formula & system & functional & nearest-neighbour C_ads–Ir_surf distance [Å] & longest C-H bond length in the adsorbate [Å] & carbon–carbon bond length in the adsorbate [Å] \\
\hline
C$_2$H$_5$ adsorbed on Ir(111) with a precoverage of 2.9 PF$_3$ nm⁻² & 1.03 nm² cell & rev-vdW-DF2 & 2.14 & 1.11 & 1.52 \\